{"compound": "BaGeO2S", "space_group": "P4/mmm", "method": "DFT (PBEsol)", "cell volume per atom [Å^3/atom]": 15.6}
{"compound": "niobium tantalum nitride NbTaN2", "space_group": "P-3m1, #164", "method": "DFT (PBEsol)", "ρ × λ (directional average) [10⁻¹⁶ Ω m²]": 16.09, "basal-plane ρλ [10⁻¹⁶ Ω m²]": 15.66, "Poisson's ratio (Hill)": 0.250, "polycrystalline longitudinal elastic wave velocity v_l [km/s]": 7.220, "polycrystalline shear wave velocity [km/s]": 4.167, "Debye temperature from elastic constants [K]": 626.6}
{"compound": "magnesium cadmium zinc oxide Mg3CdZn4O8", "space_group": "Pm, #6", "system": "+1.5% [001]/[010] shear strain", "method": "DFT (PBEsol)", "remark": "doubtful: the differences between the cells may be largely numerical noise or rounding", "hole effective mass (harmonic mean over directions) [m0]": 0.734}
{"compound": "CuCl", "space_group": "P63mc", "system": "on the lattice of CuBr", "experiment": "unstrained CuCl (sphalerite, F-43m): Debye temperature 240 K (300 K); unstrained CuCl (zincblende, F-43m): Poisson's ratio 0.396 (Hill average from single-crystal stiffnesses, ultrasonic pulse), longitudinal speed of sound 3.512 km/s (Hill average from single-crystal stiffnesses, ultrasonic pulse), transverse speed of sound 1.456 km/s (Hill average from single-crystal stiffnesses, ultrasonic pulse)", "method": "PBE+D4", "elastic stiffness constant C33 [GPa]": 43.95, "elastic stiffness constant C44 [GPa]": 10.17, "Poisson's ratio (Hill)": 0.255, "polycrystalline longitudinal elastic wave velocity v_l [km/s]": 3.152, "polycrystalline shear wave velocity [km/s]": 1.807, "Debye temperature from elastic constants [K]": 210.6}
{"compound": "SrMn2Si2O7", "space_group": "Cmcm, #63", "method": "PBE+U", "length of lattice vector a [Å]": 13.39, "length of lattice vector b [Å]": 8.033, "c-axis lattice parameter [Å]": 6.549}
{"compound": "In2Al3BN6", "space_group": "P3m1, #156", "method": "DFT (PBE)", "cell volume per atom [Å^3/atom]": 11.6}
{"compound": "intermetallic CoNi2Pd", "space_group": "I-4m2, #119", "method": "EAM (force field)", "bulk modulus B_0 [GPa]": 160}
{"compound": "hafnium tungsten oxide HfWO5", "space_group": "I4mm, #107", "system": "at 6 GPa", "method": "LAK", "conduction-band effective mass [m0]": 0.50}
{"compound": "Hf3S2Se2Te2", "space_group": "C2/m, #12", "method": "DFT-LDA", "cell volume per atom [Å^3/atom]": 25.0}
{"compound": "Sn6SiO8", "space_group": "P63mc, #186", "system": "(0001)-plane biaxial strain: -2.4%", "method": "HSE06 hybrid DFT", "theoretical band gap [eV]": 2.02}
{"compound": "Ga3Al3NAs5", "space_group": "Pmm2, #25", "system": "+1.6% equibiaxial strain in (001), other strain components zero", "method": "GFN1-xTB (tight binding)", "strain energy per atom [meV per atom]": 4.700, "⟨σ_∥⟩ (tension positive) [GPa]": 2.111}
{"compound": "rocksalt strontium sulfide", "space_group": "Fm-3m, #225", "experiment": "melting point 2499 K (cubic)", "method": "r2SCAN meta-GGA", "hole effective mass (harmonic mean over directions) [m0]": 0.561, "melting point [K]": 2632}
{"compound": "SbAuS3", "space_group": "C2/c, #15", "method": "DFT (PBE)", "average Sb-site bond length (6 nearest neighbors) [Å]": 2.814}
{"compound": "intermetallic Sc4RuZnGa2", "space_group": "R-3m, #166", "system": "uniaxial strain ∥ [0001]: -0.75%", "method": "DFT (PBE)", "electronic DOS in a window of about ±0.2 eV centered on the Fermi energy [states/eV per atom]": 0.476}
{"compound": "GeSiC2", "space_group": "R3m, #160", "system": "at 4 GPa", "method": "PBE+D3(BJ)", "cell volume per atom [Å^3/atom]": 11.5}
{"compound": "intermetallic Ti3Rh5", "space_group": "Pbam, #55", "system": "+3.38% [100]/[001] shear strain", "method": "MACE-MPA-0 (machine-learned potential)", "strain energy per atom [meV per atom]": 4.611, "τ [GPa]": 2.966}